Simulation summary

Sm2ReO5 in P4/n / r2SCAN / hole polaron mass 6.4 m_e
monoclinic NbO2 in P2_1/c, monoclinic / r2SCAN / hole polaron mass 3.2 m_e
YAlSe3 in Ama2 / r2SCAN+rVV10 and r2SCAN / hole polaron mass 1.5 m_e
chalcopyrite LiInTe2 / r2SCAN+rVV10 and r2SCAN / hole polaron mass 0.64 m_e
Cu2Ga2Se3S in C2 / r2SCAN / hole polaron mass 0.51 m_e
tetragonal AlPS4 in P-42c, tetragonal / r2SCAN+rVV10 and r2SCAN / hole polaron mass 1.8 m_e
orthorhombic YAgSnS4 in Imma, orthorhombic / r2SCAN / hole polaron mass 0.94 m_e
orthorhombic Ca3SnF2 in Cmcm, orthorhombic / r2SCAN / hole polaron mass 2.8 m_e
tetragonal AgCd2InS4 in I-42m, tetragonal / r2SCAN+rVV10 and r2SCAN / hole polaron mass 0.84 m_e
monoclinic Al(SeO4)F in C2/c, monoclinic / r2SCAN / hole polaron mass 14 m_e
tetragonal LiSr4Si4N8F in P4nc, tetragonal / r2SCAN / hole polaron mass 2.9 m_e
MgSn2O3 in Pnma / r2SCAN / hole polaron mass 0.97 m_e
tetragonal Sr2Ca2Bi2S in I4/mmm, tetragonal / r2SCAN+rVV10 and r2SCAN / hole polaron mass 0.55 m_e
tetragonal In3AlSb4 in I-42m, tetragonal / r2SCAN+rVV10 and r2SCAN / hole polaron mass 0.33 m_e
monoclinic Mg2Si2AsP3 in C2, monoclinic / r2SCAN / hole polaron mass 0.49 m_e
SbSiSe3 in R-3 / r2SCAN+rVV10 and r2SCAN / hole polaron mass 0.84 m_e
BaSrCa2Sb2O in I4mm / r2SCAN+rVV10 and r2SCAN / hole polaron mass 0.36 m_e
PdSnS3 in C2/m / r2SCAN+rVV10 and r2SCAN / hole polaron mass 1.4 m_e
rhombohedral CaMgIn4S8 in R3m, rhombohedral / r2SCAN / hole polaron mass 1.9 m_e
trigonal Pt2ZrO6 in P-31m, trigonal / r2SCAN / hole polaron mass 6.9 m_e
3R-Lu2CCl2 / r2SCAN+rVV10 and r2SCAN / hole polaron mass 4.8 m_e
tetragonal PtS / r2SCAN / hole polaron mass 0.85 m_e
Mg2ScPN4 in Pmn21 / r2SCAN / hole polaron mass 7.4 m_e
orthorhombic AgAlTeSe in I2_12_12_1, orthorhombic / r2SCAN+rVV10 and r2SCAN / hole polaron mass 0.85 m_e